Computed values

- AlZn4Cu4 [I4/mmm], (100) face, slab thickness = 7.8 Å: r2SCAN (remark: doubtful) density of electronic states g(E) within roughly 0.2 eV on either side of the Fermi level 0.424 states/eV per atom
- Hf2AgLi3Ba4S10 [P1]: PBE0 calculated bandgap energy 2.40 eV
- CaSr5O6 [C2/m], (010) face, slab thickness = 10.8 Å: HSE12 ionisation energy 4.09 eV
- Al2Cu3Zn3Ca4 [Pm]: r2SCAN elastic Debye temperature θ_D 351.2 K
- ZnSrLiF6 [P312], (11-20) face, slab thickness = 7.7 Å: HSE12s (remark: doubtful: it includes the strain energy of another functional's geometry) specific surface energy 0.35 J m-2
- Al5Zn2Ba [Immm]: PET-MAD-S 1.6 (machine-learned potential) formation energy per atom -0.19 eV atom⁻¹
- FeRbCs2F6 [Fm-3m], (110) face, slab thickness = 9.7 Å: LDA (remark: doubtful: it includes the strain energy of another functional's geometry) specific surface energy 0.41 J m-2
- Ni2PtMo [I4/mmm], neutral point defect Va_Pt, 32-atom supercell: PBEsol density of electronic states g(E) within roughly 0.4 eV on either side of the Fermi level 0.897 states/eV per atom
- InBi3S6 [P21/m], (010) face, slab thickness = 8.0 Å: LDA (remark: doubtful: it includes the strain energy of another functional's geometry) specific surface energy 0.56 J m-2
- ordered Sn0.25Si0.25Ge0.5 [P3m1]: r2SCAN (remark: doubtful) density of electronic states g(E) within roughly 0.4 eV on either side of the Fermi level 0.165 states/eV per atom
- CuY2Te [P21/m]: HSE06 density of electronic states g(E) within roughly 0.4 eV on either side of the Fermi level 0.518 states/eV per atom
- CaIrNi [C2/m], neutral Ni vacancy, 36-atom cell: optB88-vdW density of electronic states g(E) within roughly 0.4 eV on either side of the Fermi level 0.736 states/eV per atom
- A15 IrNb3, point defect Al_Ir, 1 of 8 replaced: r2SCAN density of electronic states g(E) within roughly 0.4 eV on either side of the Fermi level 0.706 states/eV per atom
- CoCrO4 (cobalt(II) chromate) [Cmcm]: r²SCAN+rVV10 calculated bandgap energy 0.73 eV
- Al2C [P63/mmc]: HSE06 density of electronic states g(E) within roughly 0.4 eV on either side of the Fermi level 0.021 states/eV per atom
- GaAl7N4P4 [Cm], neutral Ga-on-Al antisite (site 1 of 7), 48-atom cell: HSE06 calculated energy gap between occupied and unoccupied states 0.137 eV
- jimboite (Mn3B2O6), point defect Se_O (site 1 of 2), 1 of 24 replaced: B3LYP (remark: not the ground state) calculated max. energy gap near E_F 3.462 eV, calculated energy gap between occupied and unoccupied states 3.462 eV, total spin magnetic moment of the cell 60 Bohr magnetons, largest single-site spin moment (m_max) 4.449 Bohr magnetons
- Ga2ZnPt2 [P-3m1], point defect Cu_Zn, 1 of 6 replaced: r2SCAN unit-cell parameter a 4.231 Å, c-axis lattice parameter 5.191 Å, average nearest-neighbor distance at the 6-coordinate dopant site 2.601 Å, volumetric strain based on volume per atom -0.406 %
- SrO [P63/mmc], (10-11) surface, 6.0 Å film: PBEsol electron affinity 2.78 eV; vs observed: SrO (Fm-3m): electron affinity 1 eV
- Sn2CdMgPb2Se6 [C2]: LAK energy at which optical absorption first reaches 10 per micrometre 1.658 eV, spectral reflectance at 589 nm 42.37 %, refractive index at 589 nm 4.432, imaginary part of the refractive index at 589 nm 1.121, refractive index at 193 nm 1.327, imaginary part of the refractive index at 193 nm 1.598
- L12 FePd3 [Pm-3m], Pb substituting for Fe, 1 in 8: PBEsol+DMFT largest long-lived d-shell local moment in the paramagnetic state 3.024 Bohr magnetons, largest instantaneous d-shell magnetic moment 3.134 Bohr magnetons
- Sb2SSeTe [C2/m], nanosheet, 3L: HISS ionisation energy 5.17 eV
- AlNi4PdP [P4/mmm], point defect Ge_Al, 1 of 4 replaced: r²SCAN+SOC density of electronic states g(E) within roughly 0.4 eV on either side of the Fermi level 0.332 states/eV per atom
- Pd3RhAs8 [R-3]: MS0 density of electronic states g(E) within roughly 0.4 eV on either side of the Fermi level 0.292 states/eV per atom
- OsPbBaO6 [P312], neutral point defect H_i, vs. pure elements, 27 atoms/cell: HSE06 (remark: doubtful: it includes the strain energy of another functional's geometry) energy of formation -1.31 eV
- LaAl2Si2 [I4/mmm], neutral La vacancy, 45-atom cell, from the pure elements: LDA (remark: doubtful: it includes the strain energy of another functional's geometry) energy of formation 3.10 eV
- Au4Pt [I4/m], neutral point defect Va_Au, 30-atom supercell: LDA density of electronic states g(E) within roughly 0.4 eV on either side of the Fermi level 0.382 states/eV per atom
- AgAu3Sc2 [P4mm], (110) face, slab thickness = 12.4 Å: HSEsol calculated bandgap energy 0.00 eV
- ScAlN2 [P2/m], neutral N vacancy (site 3 of 4), 24-atom cell: r2SCAN average outward movement of the atoms coordinating the defect site 0.048 Å, max. displacement of host atoms 0.094 Å
- Ni6Fe [R-3]: MACE-MPA-0 (machine-learned potential) formation energy per atom -0.04 eV atom⁻¹
- InPd2La3Mg3 [P-62m], (10-10) face, slab thickness = 19.6 Å: HSE06 WF 2.80 eV
- Cu3AgPd2 [P4/mmm], (101) face, slab thickness = 11.4 Å: TM (remark: doubtful: it includes the strain energy of another functional's geometry) specific surface energy 2.04 J m-2